Calculated properties

DFT (r2SCAN) predicts that diffusion of the pair of substitutional S and a vacancy on Si sites along the (011) twin boundary in C54 TiSi2 (axes labelled shortest to longest as a, b, c) (remark: not checked against measurements) has a point-defect segregation energy from bulk TiSi2 (negative if exothermic) of -0.61 eV.

DFT (PBEsol) gives diffusion of the interstitial H along the coincidence interface of C54 TiSi2(001) with N-terminated wurtzite AlN(000-1) (AlN strained 2.5% and 1.9% to fit a 4:9 ratio of surface cells at 0.1° rotation, in the setting with a shortest and c longest) (remark: the same calculation in r2SCAN missed its lab check; an idealized interface; some host atoms leave their sites in the lowest form) a point-defect segregation energy from bulk TiSi2 (negative if exothermic) of -0.77 eV.